compound & symmetry & case & functional & remark & result \\
\hline
B1 aluminum nitride & - & (110) facet, 4.3 Å thin film & DFT-LDA & doubtful: it includes the strain energy of another functional's geometry & surface energy σ 4.1 J m-2 \\
ordered In1.5Ga0.5O3 & R3 & - & SevenNet-l3i5 (machine-learned potential) & - & cell volume per atom 12 A^3/atom \\
ordered Hf0.5Ti0.5O2 & P-421m & (100) facet, 9.3 Å thin film & CHGNet 0.3.0 (machine-learned potential) & - & surface energy σ 0.8 J m-2 \\
AuCdSb & F-43m & - & SCAN & doubtful & DOS near EF (about ±0.4 eV) 0.313 states/eV per atom \\